Calculated properties

ZnGaON [Pmc21]
functional: r2SCAN
D_calc: 5.86 g/cm³
energy relative to competing phases: 76 meV/atom
E_coh: 4.06 eV atom⁻¹

Ba3FeSbO7 [I4mm, #107]
functional: r2SCAN+U
D_calc: 6.43 g/cm³
energy relative to competing phases: 2 meV/atom

FeAlSi2 [Cmcm]
functional: r2SCAN
D_calc: 4.50 g/cm³
energy relative to competing phases: 66 meV/atom
E_coh: 4.56 eV atom⁻¹
D(EF): 0.37 per eV per atom

Zr5NbC6 [C2/m]
functional: r2SCAN
D_calc: 6.76 g/cm³
energy relative to competing phases: -7 meV/atom
E_coh: 7.67 eV atom⁻¹
D(EF): 0.18 per eV per atom

Zn2HfO4 [C2/m, #12]
functional: r2SCAN+rVV10
D_calc: 7.14 g/cm³
energy relative to competing phases: 79 meV/atom
E_coh: 5.59 eV atom⁻¹

Ag3AlF6 [C2/m, #12]
functional: r2SCAN+rVV10
D_calc: 6.15 g/cm³
energy relative to competing phases: -3 meV/atom
E_coh: 4.13 eV atom⁻¹

AuGaSe2 [Cc]
functional: r2SCAN+rVV10
D_calc: 7.41 g/cm³
energy relative to competing phases: 43 meV/atom
E_coh: 3.47 eV atom⁻¹

Sc2Co [I4/mcm], no spin
functional: r2SCAN
D_calc: 4.46 g/cm³
D(EF): 1.107 per eV per atom

CoNiPt2 [P4/mmm, #123]
functional: r2SCAN
D_calc: 15.95 g/cm³
energy relative to competing phases: 7 meV/atom
E_coh: 5.32 eV atom⁻¹
D(EF): 0.99 per eV per atom

Zr3Ta2C5 [R-3m]
functional: r2SCAN
D_calc: 9.47 g/cm³
energy relative to competing phases: 6 meV/atom
E_coh: 8.02 eV atom⁻¹
D(EF): 0.24 per eV per atom

Sc2Fe3Ga4 [Cmc21, #36], spin-paired calculation
functional: r2SCAN
D_calc: 6.73 g/cm³
E_coh: 3.84 eV atom⁻¹
D(EF): 0.652 per eV per atom

Fe2P [P-62m, #189]
functional: r2SCAN
D_calc: 7.21 g/cm³
energy relative to competing phases: 19 meV/atom
E_coh: 4.54 eV atom⁻¹
D(EF): 0.45 per eV per atom
measured: density = 6.9 g/cm³ (X-ray)

SrMg2As2 [P-3m1]
functional: r2SCAN
D_calc: 3.79 g/cm³
energy relative to competing phases: -125 meV/atom
E_coh: 3.35 eV atom⁻¹

Ti4In2C [I41/amd]
functional: r2SCAN
D_calc: 6.29 g/cm³
energy relative to competing phases: 29 meV/atom
E_coh: 4.97 eV atom⁻¹
D(EF): 0.41 per eV per atom

Mg2V2O7 [C2/m, #12]
functional: r2SCAN
D_calc: 3.29 g/cm³
E_coh: 5.74 eV atom⁻¹
measured: Mg2V2O7 (phase not stated): density = 3.1 g/cm³ (298 K)

ScMo2O6 [P42/mnm, #136], spin-paired calculation
functional: r2SCAN
D_calc: 5.45 g/cm³
E_coh: 6.10 eV atom⁻¹
D(EF): 0.286 per eV per atom

BiMoO4 [P-1, #2]
functional: r2SCAN
D_calc: 7.21 g/cm³
energy relative to competing phases: 88 meV/atom
E_coh: 4.96 eV atom⁻¹

Cs7Ni4F15 [P21/c, #14]
functional: r2SCAN+U
D_calc: 4.91 g/cm³
energy relative to competing phases: -6 meV/atom

AlSiO3 [P-31m, #162]
functional: r2SCAN
D_calc: 3.19 g/cm³
energy relative to competing phases: 82 meV/atom
E_coh: 6.29 eV atom⁻¹

Ir3Zn2Si [Cmmm, #65]
functional: r2SCAN
D_calc: 15.38 g/cm³
energy relative to competing phases: -13 meV/atom
E_coh: 5.29 eV atom⁻¹
D(EF): 0.17 per eV per atom

RbBSe3 [P21/c, #14]
functional: r2SCAN
D_calc: 4.00 g/cm³
energy relative to competing phases: -1 meV/atom
E_coh: 3.57 eV atom⁻¹

Ga2GeO5 [P21/c, #14]
functional: r2SCAN+rVV10
D_calc: 4.99 g/cm³
energy relative to competing phases: 37 meV/atom
E_coh: 5.06 eV atom⁻¹
measured: Ga2GeO5 (Pnnm): density = 4.98 g/cm³

TiWP2 [P-3m1, #164]
functional: r2SCAN
D_calc: 8.28 g/cm³
energy relative to competing phases: 69 meV/atom
E_coh: 5.67 eV atom⁻¹
D(EF): 0.41 per eV per atom

Cr2Te3 [P-31c, #163]
functional: r2SCAN
D_calc: 6.28 g/cm³
energy relative to competing phases: -8 meV/atom
E_coh: 3.22 eV atom⁻¹
D(EF): 0.23 per eV per atom
measured: density = 7 g/cm³